DFT results

Crystal & Functional & Remark & Reaction energy for separately adsorbed reactants and products [eV] \\
\hline
the reaction CH3C(O)CCCH2* → CH3CCCCH2* + O* on Ru/Si-terminated CsCl-type RuSi(110) & optB88-vdW//rev-vdW-DF2 & not checked against measurements & 0.39 \\